Mn2STe (R-3m), +1.2% uniaxial strain along [0001]
functional: PBEsol
remark: doubtful
density of states within about 0.2 eV of the Fermi energy: 0.270 states/eV per atom

monoclinic Ni₃Pt₃Ge₂Si (Pm), (001) in-plane biaxial strain of -3%
functional: PBE
density of states within about 0.2 eV of the Fermi energy: 0.254 states/eV per atom